Simulation summary

h-BN, Va_N, net magnetization 1 μB (q = 0), 0 μB (q = -1) / r2SCAN / generalized coordinate change ΔQ, charge states 0/-1: 1.84 amu^½ Å / maximum displacement of any atom between the q = 0 and q = -1 geometries: 0.23 Å